Calculations on trigonal Zn3Ti2Hf (P-3m1) with r2SCAN yield an absorption cross section per particle volume (C_abs/V) for a small sphere immersed in water, 400 to 700 nm of 15 μm²/μm³ and an absorption cross section per particle volume (C_abs/V) for a small sphere immersed in water, 700 to 1350 nm of 4.3 μm²/μm³.

With r2SCAN, we obtain for YbMnGe (P-62m) an absorption cross section per particle volume (C_abs/V) for a small sphere immersed in water, 400 to 700 nm of 14 μm²/μm³ and an absorption cross section per particle volume (C_abs/V) for a small sphere immersed in water, 700 to 1350 nm of 4.6 μm²/μm³.

With r2SCAN, we obtain for Ca2MgIr2Al (Ibam) an absorption cross section per particle volume (C_abs/V) for a small sphere immersed in water, 400 to 700 nm of 19 μm²/μm³ and an absorption cross section per particle volume (C_abs/V) for a small sphere immersed in water, 700 to 1350 nm of 5.0 μm²/μm³.

With r2SCAN, we obtain for Ta3Rh5 (Cmmm) an absorption cross section per particle volume (C_abs/V) for a small sphere immersed in water, 400 to 700 nm of 8.9 μm²/μm³ and an absorption cross section per particle volume (C_abs/V) for a small sphere immersed in water, 700 to 1350 nm of 4.0 μm²/μm³.

With r2SCAN, we obtain for monoclinic RhCaSi (P2_1/c) an absorption cross section per particle volume (C_abs/V) for a small sphere immersed in water, 400 to 700 nm of 18 μm²/μm³ and an absorption cross section per particle volume (C_abs/V) for a small sphere immersed in water, 700 to 1350 nm of 6.6 μm²/μm³.

With r2SCAN, we obtain for tetragonal Al8Pd4Sr (I4/mmm) an absorption cross section per particle volume (C_abs/V) for a small sphere immersed in water, 400 to 700 nm of 15 μm²/μm³ and an absorption cross section per particle volume (C_abs/V) for a small sphere immersed in water, 700 to 1350 nm of 5.0 μm²/μm³.

With r2SCAN, we obtain for Y2AlSi3 (Fmmm) an absorption cross section per particle volume (C_abs/V) for a small sphere immersed in water, 400 to 700 nm of 18 μm²/μm³ and an absorption cross section per particle volume (C_abs/V) for a small sphere immersed in water, 700 to 1350 nm of 4.3 μm²/μm³.

With r2SCAN, we obtain for NbFe4Pt (F-43m) an absorption cross section per particle volume (C_abs/V) for a small sphere immersed in water, 400 to 700 nm of 12 μm²/μm³ and an absorption cross section per particle volume (C_abs/V) for a small sphere immersed in water, 700 to 1350 nm of 3.6 μm²/μm³.

With r2SCAN, we obtain for SrAgSi2 (Cmcm) an absorption cross section per particle volume (C_abs/V) for a small sphere immersed in water, 400 to 700 nm of 16 μm²/μm³ and an absorption cross section per particle volume (C_abs/V) for a small sphere immersed in water, 700 to 1350 nm of 10 μm²/μm³.

With r2SCAN, we obtain for orthorhombic PtRhGe2 (Pmn2_1) an absorption cross section per particle volume (C_abs/V) for a small sphere immersed in water, 400 to 700 nm of 10 μm²/μm³ and an absorption cross section per particle volume (C_abs/V) for a small sphere immersed in water, 700 to 1350 nm of 3.2 μm²/μm³.

With r2SCAN, we obtain for cubic InCuPdZr (F-43m) an absorption cross section per particle volume (C_abs/V) for a small sphere immersed in water, 400 to 700 nm of 15 μm²/μm³ and an absorption cross section per particle volume (C_abs/V) for a small sphere immersed in water, 700 to 1350 nm of 5.5 μm²/μm³.

With r2SCAN, we obtain for Ni3CoS4 (P-43m) an absorption cross section per particle volume (C_abs/V) for a small sphere immersed in water, 400 to 700 nm of 32 μm²/μm³ and an absorption cross section per particle volume (C_abs/V) for a small sphere immersed in water, 700 to 1350 nm of 7.5 μm²/μm³.

Calculations on rhombohedral Ga2Au4MgLa (R-3m) with r2SCAN yield an absorption cross section per particle volume (C_abs/V) for a small sphere immersed in water, 400 to 700 nm of 19 μm²/μm³ and an absorption cross section per particle volume (C_abs/V) for a small sphere immersed in water, 700 to 1350 nm of 3.1 μm²/μm³.

With r2SCAN, we obtain for tetragonal Au2MnNb (P4/mmm) an absorption cross section per particle volume (C_abs/V) for a small sphere immersed in water, 400 to 700 nm of 18 μm²/μm³ and an absorption cross section per particle volume (C_abs/V) for a small sphere immersed in water, 700 to 1350 nm of 3.9 μm²/μm³.

With r2SCAN, we obtain for monoclinic BiAu2Ca8 (C2/m) an absorption cross section per particle volume (C_abs/V) for a small sphere immersed in water, 400 to 700 nm of 35 μm²/μm³ and an absorption cross section per particle volume (C_abs/V) for a small sphere immersed in water, 700 to 1350 nm of 6.8 μm²/μm³.

With r2SCAN, we obtain for monoclinic NbTa2TiC4 (P2/m) an absorption cross section per particle volume (C_abs/V) for a small sphere immersed in water, 400 to 700 nm of 19 μm²/μm³ and an absorption cross section per particle volume (C_abs/V) for a small sphere immersed in water, 700 to 1350 nm of 8.0 μm²/μm³.